Calculated properties

compound & space group & system & functional & remark & result \\
\hline
one bromine atom on free-standing monolayer hexagonal BN with a four-atom pore made by removing one N and its three neighbours & - & - & rev-vdW-DF2 on r²SCAN+rVV10 geometries & barely checked against measurements; bonds of the sheet break open & ΔE relative to ½ Br2, deepest site -0.99 eV; lowest-energy-site energy relative to adsorption on the pristine layer -1.64 eV \\
gaseous Ga(NMe2) & - & name: (dimethylamido)gallium & binary-encounter-Bethe (BEB) theory on G0W0 levels//ωB97X-D3(BJ) & not checked against measurements & total EI cross section (70 eV) 12.2 Å²; total EI cross section (100 eV) 11.9 Å²; total EI cross section (200 eV) 9.53 Å²; total EI cross section (500 eV) 5.79 Å²; total EI cross section (1000 eV) 3.61 Å² \\
Si vacancy near the interface of HfO2/SiO2 on (110)-oriented Si & - & 2.7 Å into the Si from interface 4, the lower (110) face of Si against SiO2, at a site bonded to 4 Si & TASK & one site in one model; the same calculation in HSE06 missed its lab check & Fermi energy relative to the Si VBM at which charge states -1 and -2 are equally stable 1.00 eV \\
SiH3SiHSiH3(ads) on TaSi2(10-12) with Si termination and a precoverage of 11.8 Si/nm² & - & 1.53 nm² of surface per periodic cell & rev-vdW-DF2 & this method missed its lab check on clean surfaces & E_form using SiH4 gas and H2 gas as references -1.10 eV \\
monoclinic ZrO2 & P21/c & C on O's site next to Ge on Zr's site, charge -1, spin 1/2, on the O site with 4 Zr at a mean 2.21 Å, about C1 symmetry, nucleus: Zr with 6 O at 2.07 to 2.29 Å and 1 C at 2.50 Å, 2.5 Å from the atom with the most spin & DD-PBE0 on HSE06 geometries & this charge is never the stable one; the isotropic part is numerically unsure by about 3 MHz; the isotropic part lacks core polarization & ⁹¹Zr Fermi contact term A_iso -8.97 MHz \\
adsorbate-free W(110) & - & O atom (in C4H10O2P; bonded to P, and to W of the surface; accepting an H bond from O) of reacted BuPO3H2 (split into C4H10O2P (on W) and OH (on W)), coverage 0.67 × 10¹⁴ cm⁻² & PBEsol ΔSCF on r²SCAN+rVV10 geometries & its lab check passed, but had no case like this; other products may be lower & O 1s binding energy (referenced to the Fermi level, calibrated to one measured line) 531.10 eV \\
clean GaAs(110) slab & - & band of the antisymmetric C-H stretch of CH3 bonded to N (the higher in wavenumber of 2 such; 2 modes per cell) at the reacting site after the step SiMe3(NMe2) → SiMe3* + NMe2*, cell covering 1.4 square nanometres & r²SCAN+rVV10 & the product may have lower forms & min. harmonic freq. in the band 3053 cm-1; highest harmonic frequency in the band 3061 cm-1 \\
α-cristobalite SiO2(101) surface with a coverage of 4.9 F/nm² & - & etch step (*O)SiF3 + HF(g) + NH3(g) → *OH + NH3(g) + SiF4(g) (HF breaking the last Si-O back bond, with NH3 as the proton's relay; once the site has reacted with 2 HF), computational cell spanning 1.63 nm² in the surface plane & HSE06-D3(BJ)//r²SCAN+rVV10 & r2SCAN+rVV10 missed its lab check on barriers; a barrierless path may exist; a higher saddle may lie on the way; the saddle covers only a later part of the step & reaction barrier relative to the initial structure of the pathway 0.46 eV; ETS (relative to separated reactants) -1.15 eV; overall barrier height (greatest energy of any state above any preceding one, desorption steps included) 1.45 eV \\
C14 YOs2 & - & - & LAK & not checked against measurements; the lattice has imaginary phonons at 295 K in one or more functionals & ballistic conductance per unit area across the (0001) plane 0.778 ×10¹⁵ S/m²; ballistic conductance per unit area across the (10-10) plane 0.595 ×10¹⁵ S/m²; ballistic conductance per unit area across the (11-20) plane 0.605 ×10¹⁵ S/m²; ballistic conductance per unit area across the (10-11) plane 0.693 ×10¹⁵ S/m²; ⟨G/A⟩ in the ballistic limit, averaged over all plane normals 0.705 ×10¹⁵ S/m² \\
Si4O5N2 film on the Si(001) substrate & - & N atom (bonded to 3 Si at 1.71 to 1.93 Å; 4.2 Å from the defect's centre; 4.1 Å into the amorphous Si4O5N2 from the other interface) at a Si dangling bond (backed by two N and one O) with added O (charge -1; 2.7 Å into the amorphous Si4O5N2 from the interface) in a stack & HSE06 ΔSCF & atoms' shifts narrowly missed their lab check; one small model of the interface & change in the same atom's N 1s binding energy on introducing the defect -1.63 eV \\
perovskite polymorph of BaTiO3 & - & (001) thin film with in-plane lattice fixed to that of LaNiO3, P4mm structure, pseudocubic frame with a ≤ b & r²SCAN+rVV10 & not checked against measurements & unit cell parameter a 3.806 angstrom; cell length b 3.806 angstrom; lattice parameter c 4.429 angstrom; V per formula unit 64.15 Å3; average inter-octahedral bond angle at the shared anions 168.0 ° \\
diffusion of the pair of substitutional Cu and a vacancy on N sites along the Σ13 (510)[001] symmetric tilt grain boundary in rock-salt TiN & - & - & PBEsol & not checked against measurements & Em along [001] 2.57 eV \\
reaction Ru(acac)2(CO)2* + O* → Ru(acac)2(CO)* + CO2* on Ru(0001) precovered with 7.5 O per nm² & - & 1.59 nm² cell, acac: acetylacetonate & optB88-vdW//rev-vdW-DF2 & the same calculation in rev-vdW-DF2 missed its lab check on clean surfaces' barriers; only an estimate, as no saddle converged; the clean surface's cell may differ in width; the clean surface's value is doubtful & transition-state energy relative to that on the clean surface, both referenced to the gas phase 2.22 eV \\
BCl3 on GaN(0001) with one in four top Ga atoms left bare and the other three H-capped & - & molecular adsorption, coverage 0.95 nm⁻² & HSE06-D3//r²SCAN+rVV10 & not checked against measurements; the slab has an unscreened polarization field; a bond of the surface opens & ΔE_ads (negative means binding) -1.93 eV \\
aqueous cleavage of the Si-Si bond of SiH2-Si on an edge of a ten-atom silicon cage capped with H, as on a (100) face (a cluster model of silicon), by F⁻ with NH4⁺ & - & associative route in 1 M pre-associated etchant with 3 extra explicit solvent waters & ωB97M-V/SMD//B3LYP-D4 & this method missed its lab check & Gibbs free energy barrier at 25 °C (largest rise from the reactants or any preceding minimum) 96.6 kJ/mol; base-10 logarithm of the per-bond Eyring rate in s⁻¹ at 25 °C and a pre-associated etchant concentration of 1 mol L⁻¹ -4.1 \\
H-covered InN(0001) surface & - & reaction H* + H* → H2(g) (recombinative desorption) at two neighbouring top atoms (In-H and In-H), H-covered to 0.75 monolayer, 1.30 nm² periodic surface cell & r²SCAN+rVV10 & not checked against measurements & energy of reaction to the separated products 0.79 eV \\